Calculated properties

Formula & Space group & Functional & Result \\
\hline
tetragonal Ca$_{2}$Rh$_{4}$ZnGe$_{3}$ & P-4m2 & r²SCAN & Im ε$_{inter}$ at ħω = 3 eV 8.7; Im ε$_{inter}$ at ħω = 5 eV 5.5 \\
triclinic Ag$_{2}$Te$_{2}$Se$_{3}$ & P-1 & r2SCAN+rVV10 & average QTAIM atomic volume of Ag 20.4 Å3; average QTAIM atomic volume of Te 29.9 Å3; average QTAIM atomic volume of Se 25.6 Å3 \\